Simulation summary

Calculations on low-density amorphous InGaZnO4 (mass density 5.24 g/cm³) containing an H_i defect (H attached to Zn at a distance of 1.76 Å, q = 0, no O closer to H than the one at 2.49 Å) with r²SCAN (remark: a learned potential made the glass) yield a Bader charge on H of -0.07 e.
With r²SCAN with half a core hole, we obtain for an O atom (of a hydroxyl; neighbours Ga at 1.86 Å (which has 4 O), In at 2.14 Å (5 O); H at 1.038 Å; 1.04 Å from the defect) at interstitial H (charge +1; as a hydroxyl; nearest metals Ga at 2.4 Å, In at 2.7 Å, Ga at 2.8 Å, In at 2.9 Å and In at 3.1 Å) in amorphous In-Ga mixed oxide with a molar In-to-Ga ratio of 1:1 (1 eV line broadening, absolute energy scale set by the measured peak of ZnO) (remark: not checked against measurements; a learned potential made the glass; includes a lasting rearrangement of the glass) an O K-edge absorption cross section at the 1st of 2 peaks of 0.83 Mb and a X-ray absorption cross-section σ at the 2nd of 2 O K-edge peaks of 1.50 Mb.